A surface O atom (bonded to 3 Hf, and to Hf of the adsorbate; 1.4 Å below the adsorbate-free surface's top heavy atom) beside the adsorbed product of the step O-HfBr3* + H2O → O-HfBr2(OH)* + HBr (earlier: HfBr4 binds at O-H and loses Br as HBr) on surface-hydroxylated m-HfO2(-111) (2.3 OH_t and 2.3 OH_br per nm²) (coverage 0.76 per nm²) was studied in r²SCAN ΔSCF on r²SCAN+rVV10 geometries (remark: its lab check passed, but had no case like this; the product may have lower forms), where its O 1s BE (vs. E_vac of the adsorbate-free surface, one-point calibration to experiment) equals 535.08 eV, its O 1s CLS relative to the substrate component equals -0.12 eV, its ΔBE_initial(O 1s) vs. substrate peak equals -0.14 eV and its O 1s core-level shift from the substrate line (final-state part only) equals 0.02 eV. The band of the O-H stretch of OH bonded to Si (3 modes per cell) at the reacting site after the step O-H* + SiMe3(NMe2) → O-SiMe3* + HNMe2 on OH-functionalized Si(111) surface with one group bonded to each top-layer Si (1.2 nm² cell) was studied in DFT (PBEsol) (remark: an idealized termination; the product may have lower forms), where its intensity-weighted mean harmonic frequency equals 3622 cm^-1. An O atom (bonded to 1 In and 2 Zn at 1.92 to 2.08 Å) in amorphous In-Zn mixed oxide with a molar In-to-Zn ratio of 5:1 (defect-free, quenched sample 7) was studied in LAK on r²SCAN geometries (remark: such values missed their lab check; a learned potential made the glass; the sign means little, as η is near 1), where its electric quadrupole coupling constant C_Q of the O-17 nucleus equals 3.91 MHz. An O atom (neighbours Ga at 1.84 Å (which has 3 O), Ga at 2.11 Å (4 O), Ga at 2.16 Å (6 O), Ga at 2.19 Å (5 O); 2.23 Å from the defect) at an O vacancy holding one H (charge -1; as H on metal; the missing O was bonded to 1 In and 3 Ga; nearest metals Ga at 1.8 Å, Ga at 2.0 Å, In at 2.5 Å, Ga at 2.5 Å and Ga at 3.1 Å) in amorphous In-Ga-Zn oxide (In:Ga:Zn = 1:4:1) was studied in LAK ΔSCF on r²SCAN geometries (remark: not checked against measurements; a learned potential made the glass; metals trap two of the electrons, and in HSE06 such forms are almost never as stable as charge +1; without the cell's charged background, about 0.2 eV higher per unit of positive charge), where its O 1s BE shift vs. mean O BE of the defect-free film equals -0.59 eV. Within RPBE, diffusion of the pair of substitutional Co and a vacancy on Ni sites along the Σ5 (310)[001] symmetric tilt grain boundary in CsCl-type NiAl (remark: not checked against measurements) is found to have an E_seg relative to the same defect in bulk NiAl (negative = bound) of 0.02 eV. initially bare GaAs(110), after adsorbing 13.3 O per nm² (1.35 nm² cell) was studied in HSE06//r²SCAN+rVV10 (remark: a rebuilt layer, which a real surface needn't reach; r2SCAN+rVV10 missed its lab check on level shifts), where its valence-band maximum (VBM) of the upper half-slab on the absolute vacuum scale equals -6.41 eV and its conduction band minimum of the slab's upper half relative to vacuum equals -3.41 eV. A Nb-for-Al substitution in alpha-Al2O3 (R-3c, No. 167) (charge -1, spin 3/2, about C3 symmetry, nucleus: Nb with 6 O at 2.11 to 2.16 Å, part of the defect and with the most spin) was studied in PBEsol on HSE06 geometries (remark: transition-metal guests' couplings missed their lab check; much of the isotropic part may be the PAW potential's error; the PAW potential put a test molecule's isotropic part far off; the orbital term is left out, and may be large), where its ⁹³Nb isotropic hyperfine coupling constant equals -149 MHz. the reaction RuCp2* → Ru(Cp)* + (Cp)* on Ru(10-15) precovered with 8.9 NH per nm² (1.69 nm² cell) was studied in RPBE//rev-vdW-DF2 (remark: it binds differently on the clean surface), where its ΔΔE_TS (covered − clean, each vs. gas phase) equals 4.42 eV. Within r²SCAN+rVV10, the band of the symmetric C-H stretch of CH3 bonded to C (6 modes per cell) at the reacting site after the step O-H* + Hf(NEt2)4 → O-Hf(NEt2)3* + HNEt2 on α-cristobalite SiO2(101) with 4.9 single silanols per nm² (1.6 nm² cell) (remark: not checked against measurements; the product may have lower forms) is found to have a surface-normal component of the infrared intensity per cell of 40 km/mol. An In atom (bonded to 5 O; 3.10 Å from the defect) at interstitial H (charge -1; as H on metal; nearest metals Ga at 1.7 Å, Zn at 2.2 Å, In at 2.2 Å, Zn at 2.8 Å and In at 3.1 Å) in non-crystalline In–Ga–Zn oxide with [In]:[Ga]:[Zn] = 1:1:2 was studied in DFT (r2SCAN) (remark: such values missed their lab check, which had only other elements; a learned potential made the glass; usually not the lowest form at this charge; the sign means little, as η is near 1), where its ¹¹⁵In NMR quadrupolar coupling parameter C_Q equals -196 MHz and its electric field gradient asymmetry parameter equals 0.95. gaseous ScH(NEtMe)2⁺ (doublet, rearranged, cation of: bis(ethylmethylamido)hydridoscandium) was studied in ωB97X-D3(BJ), where its closest Sc-H distance equals 1.804 Å and its closest Sc-N distance equals 1.910 Å. The O atom (of those within 4 Å) whose 1s level changes most at an O vacancy (charge +2) in amorphous Ga-Zn mixed oxide with a molar Ga-to-Zn ratio of 2:1 was studied in r²SCAN ΔSCF (remark: not checked against measurements; a learned potential made the glass; without the cell's charged background, about 0.2 eV higher per unit of positive charge; some sites include a lasting rearrangement of the glass), where its site-averaged oxygen 1s core-electron binding energy shift (ΔCEBE) for the 3 sites bonded to 3 gallium and 1 zinc atoms, relative to the oxygen mean in the defect-free film equals 0.51 eV and its site-averaged oxygen 1s core-electron binding energy shift (ΔCEBE) for the 3 sites bonded to 1 gallium and 3 zinc atoms, relative to the oxygen mean in the defect-free film equals 0.33 eV. Within r²SCAN-D4//ωB97X-D3(BJ), the oxidative addition reaction IrCl(CO)2 + CH3CH2I → Ir(C2H5)ClI(CO)2 in the gas phase (remark: the same calculation in ωB97M-V missed its lab check on transition metals' reaction enthalpies) is found to have a heat of reaction ΔH at 298 K of -125.4 kJ/mol. Within r²SCAN+rVV10, a Cl atom (bonded to Cu of the surface) of reacted Si(nPr)Cl3 (split into C3H7Cl2Si (on Cu and O) and Cl (on Cu)) on clean Cu2O(111) (coverage 0.81 per nm²) (remark: another termination may be more stable; the surface is metastable, as it has a lower form; includes a rearrangement of the slab; other products may be lower) is found to have an interatomic distance of the Cl-Cu bond (adsorbate to substrate) of 2.10 Å and a height above the topmost non-hydrogen atom of the adsorbate-free surface of 1.3 Å. The etch step *TiCl2 + *O + HF(g) + H2O(g) → *TiCl2-F + *O-H + H2O(g), where F is shared with Ti (HF splitting its H-F bond over TiCl2 and O, with H2O as the proton's relay) on Cl-terminated rutile TiO2(110) with terminal and bridging chlorine coverages of 2.6 and 2.6 nm⁻², respectively (at a site where one Ti atom starts bonded to O at 1.83, O at 1.84, O at 1.96, O at 2.01, Cl at 2.47, Cl at 2.50 Å, 1.15 nm² cell) was studied in r²SCAN+rVV10 (remark: not checked against measurements; a barrierless path may exist; a higher saddle may lie on the way; includes the strain of a crowded layer; sensitive to the slab's thickness; the barrier may be largely the molecule's release from another site; the saddle covers only a later part of the step), where its forward activation barrier starting from the adsorbed reactant equals 1.05 eV and its transition state energy with respect to the separated reactants equals -1.28 eV. Within harmonic transition-state theory on rev-vdW-DF2, CF3CCHC(CF2)O* dissociating to CF2CCHC(CF2)O* + F* on Al/Cu-terminated θ-CuAl2(101) (remark: this method missed its lab check on barriers) is found to have a log10(kf/s⁻¹) at 200 °C of 10.1, a log10(kf/s⁻¹) at 300 °C of 10.5, a log10(kf/s⁻¹) at 400 °C of 10.8 and a log10 of the reverse rate constant in s⁻¹ at 300 °C, per site at unit coverages of -1.4. Within G0W0@ωB97X-D3(BJ)//ωB97X-D3(BJ), gaseous Y(NCO)3 (name: tris(isocyanato)yttrium) (remark: not checked against measurements) is found to have a binding energy of the occupied level numbered 7 from the HOMO, degenerate sets counted once of 28.2 eV, a binding energy of the occupied level numbered 8 from the HOMO, degenerate sets counted once of 33.7 eV and a binding energy of the occupied level numbered 9 from the HOMO, degenerate sets counted once of 34.1 eV. Ga_i near the a-Al2O3/a-InGa3Zn2O8 interface (5.2 Å into the amorphous Al2O3 from interface 2, bonded to 4 O at charge +3, bonded to 1 O at charge +1, Fermi level at the VBM of amorphous InGa3Zn2O8, against α-Ga) was studied in hybrid DFT (HSE06) (remark: one site in one model; a hybrid's energy for a metal is a doubtful reference; not checked against measurements), where its formation energy of the +3 charge state equals -7.80 eV, its formation energy of the +2 charge state equals -4.21 eV and its formation energy of the +1 charge state equals -1.15 eV. An O atom (bonded to 3 In and 1 Zn at 2.00 to 2.34 Å) in non-crystalline In–Ga–Zn oxide with [In]:[Ga]:[Zn] = 5:1:6 (defect-free, quenched sample 7) was studied in LAK on r²SCAN geometries (remark: such values missed their lab check; a learned potential made the glass), where its electric quadrupole coupling constant C_Q of the O-17 nucleus equals 2.93 MHz. Within r²SCAN ΔSCF on HSE06 geometries, a Ga atom (bonded to 5 O at 1.85 to 2.13 Å; 2.7 Å from the defect's centre; 4.3 Å into the amorphous InGaZnO4 from the interface) at an O vacancy with added F (charge +1; 1.9 Å into the amorphous InGaZnO4 from the interface) in a stack of atomistic model 2 of the all-amorphous SiO2-on-InGaZnO4 stack (remark: atoms' shifts narrowly missed their lab check; one small model of the interface) is found to have a Ga 2p binding energy shift relative to the average inside the defect-free amorphous InGaZnO4 of 0.73 eV. Within LAK on r²SCAN geometries, an O atom (bonded to 1 In and 2 Ga; 3.21 Å from the defect) at an O vacancy holding two H (charge 0; as two H on metals; the missing O was bonded to 1 In and 3 Zn; nearest metals Zn at 1.8 Å, In at 1.9 Å, Zn at 2.0 Å, Zn at 3.2 Å and Zn at 3.2 Å) in low-density amorphous InGaZnO4 (4.75 g/cm³) (remark: such values missed their lab check; a learned potential made the glass; includes a lasting rearrangement of the glass) is found to have an electric quadrupole coupling constant C_Q of the O-17 nucleus of 5.27 MHz. Within binary-encounter-Bethe (BEB) theory on G0W0 levels//ωB97X-D3(BJ), gaseous YI2 (name: yttrium diiodide) (remark: not checked against measurements) is found to have a total electron-impact ionization cross section at 8 eV of 0.344 Å², a total electron-impact ionization cross section at 10 eV of 0.893 Å², a total electron-impact ionization cross section at 12 eV of 3.40 Å², a total electron-impact ionization cross section at 15 eV of 7.00 Å², a total electron-impact ionization cross section at 20 eV of 11.0 Å² and a total electron-impact ionization cross section at 30 eV of 15.2 Å². Within HSE06 ΔSCF on r²SCAN+rVV10 geometries, a C atom (in C2H5O; bonded to 2 H, O and C) of the adsorbed product of the step OH* + EtOH → OEt* + H2O on hydroxylated (0001) slab of wurtzite ZnO (bridging OH: 5.6 nm⁻²) (coverage 0.92 per nm²) (remark: the slab has an unscreened polarization field; the slab's own field lowers the top's lines by roughly 0.2 eV against the substrate's; the product may have lower forms) is found to have a C 1s BE (vs. E_vac of the adsorbate-free surface, one-point calibration to experiment) of 289.98 eV. Within r²SCAN with semicore states, an O atom (bonded to 1 In and 3 Ga at 1.94 to 2.29 Å) in amorphous In-Ga oxide (In:Ga = 1:2) (defect-free, quenched sample 3) (remark: such values missed their lab check; a learned potential made the glass) is found to have an electric quadrupole coupling constant C_Q of the O-17 nucleus of 3.17 MHz. Within rev-vdW-DF2 with HSE06 band edges, a Ce-for-W substitution in tungstenite (WS2) (P6_3/mmc, No. 194) (with the pure elements as reservoirs) (remark: not checked against measurements) is found to have a most stable charge state with the Fermi level at midgap of -2 e. the aqueous cleavage of the Al-O bond of Al(OH)F(H2O)-OAl(OH)2(H2O) (a cluster model of Al2O3) by HF2⁻ (3 further explicit waters, etchant at 1 mol/L, a path on which the metal first binds the new group) was studied in ωB97M-V/SMD//B3LYP-D4 (remark: this method missed its lab check; includes the metal's uptake of water; the metal may hold too few waters; forms with a further bridge, which can be much lower, were left out), where its G_rel of the reactant complex (RC) at 25 °C, with the infinitely separated reactants set to zero equals -27.9 kJ/mol and its ΔG_TS1 relative to the sum of the isolated reactants (Al–F bond making, T = 25 °C) equals -5.0 kJ/mol. A missing Si atom adjacent to a F-for-O substitution in zircon (ZrSiO4) (charge 0, spin 1/2, about Cs symmetry, nucleus: F with 2 Zr at 2.04 to 2.24 Å, part of the defect, 2.65 Å from the atom with the most spin) was studied in PBEsol on HSE06 geometries, where its spin-up minus spin-down electron count in the atom's Voronoi cell equals 0.001 electrons. A Zn atom (bonded to 4 O at 1.92 to 2.06 Å) in non-crystalline In–Ga–Zn oxide with [In]:[Ga]:[Zn] = 2:1:3 (defect-free, quenched sample 4) was studied in r²SCAN with semicore states (remark: such values missed their lab check; a learned potential made the glass), where its electric quadrupole interaction constant C_Q(⁶⁷Zn) equals 13.6 MHz. Within r²SCAN-D4/SMD//B3LYP-D4, the reaction of NH3 with Ti(OH)3–OTi(OH)3 (model compound for TiO2) that cleaves the Ti–O linkage in aqueous solution (3 further explicit waters, etchant at 1 mol/L, a path on which the metal first binds the new group) (remark: this method missed its lab check; B3LYP-D4 and ωB97M-V disagree, so the saddle may be misplaced; the metal has fewer neighbors than in many solids, so may react far more easily than its film; the metal may hold too few waters; ωB97M-V's barriers on metals are below measured ones; forms with a further bridge, which can be much lower, were left out) is found to have a log₁₀(k_TST/s⁻¹) per bond (25 °C, [etchant] = 1 M) of 2.6. A Pt interstitial defect in Ta3N5 (Cmcm, No. 63) was studied in DD-RSH-CAM (remark: a lower state may be missing; a further charge may be stable; this method missed its lab check), where its lowest stable charge state equals 0.00 e. acid hydrolysis of the Si–N bond in the silicon nitride cluster model Si(NH2)2(OH)-NHSiH3 by H3O⁺ in aqueous solution (2 further explicit waters, etchant at 1 mol/L, associative path) was studied in r²SCAN-D4/SMD//B3LYP-D4 (remark: this method missed its lab check; in ωB97M-V/SMD it lies below a neighboring minimum, so is no barrier from that side), where its Gibbs energy ΔG of transition state 3 (silicon–oxygen bond formation) at 25 °C with respect to the reactants at infinite separation equals -43.7 kJ/mol. Ga_i in amorphous Zn2SiO4 (charge +3, mean over cells) was studied in PBEsol on r²SCAN geometries (remark: not checked against measurements; a learned potential made the glass; a lower path may be missing), where its energy barrier to migrate 10 Å from the most stable site equals 2.45 eV.